formula  system  theory  remark  result
amorphous InGaZnO4 (a-InGaZnO4)  O atom (bonded to 2 Ga and 2 Zn; 3.90 Å from the defect) at an O vacancy holding one H (charge -1; as H on metal; the missing O was bonded to 2 Ga and 1 Zn; nearest metals Zn at 1.6 Å, Ga at 1.8 Å, Ga at 1.9 Å, Zn at 3.2 Å and In at 3.3 Å)  r2SCAN  such values missed their lab check; a learned potential made the glass; it may ionize in a larger cell; metals trap two of the electrons, and in HSE06 such forms are almost never as stable as charge +1  ¹⁷O quadrupolar coupling constant C_Q -1.57 MHz; electric-field-gradient (EFG) asymmetry η 0.63
amorphous In-Ga-Zn oxide (In:Ga:Zn = 1:3:6)  O atom (bonded to 2 In and 2 Zn at 2.00 to 2.27 Å), defect-free, quenched sample 2  LAK on r2SCAN geometries  such values missed their lab check; a learned potential made the glass; the sign means little, as η is near 1  ¹⁷O quadrupolar coupling constant C_Q 1.86 MHz
amorphous multicomponent oxide with In, Ga and Zn cations in a mole ratio of 1:3:2  O atom (bonded to 2 Ga and 1 Zn; 2.81 Å from the defect) at an O vacancy holding one H (charge +1; as H on metal; the missing O was bonded to 2 Ga and 1 Zn; nearest metals Ga at 2.0 Å, Ga at 2.0 Å, Zn at 2.9 Å, Ga at 3.2 Å and Ga at 3.3 Å)  HSE06 on r2SCAN geometries  such values missed their lab check; a learned potential made the glass  ¹⁷O quadrupolar coupling constant C_Q 5.64 MHz
amorphous indium gallium oxide with an atomic In:Ga ratio of 1:5  O atom (bonded to 3 Ga at 1.86 to 1.93 Å) (the higher in coupling of 2 such), pristine, quenched model 1  r2SCAN  such values missed their lab check; a learned potential made the glass  ¹⁷O quadrupolar coupling constant C_Q 6.12 MHz; electric-field-gradient (EFG) asymmetry η 0.16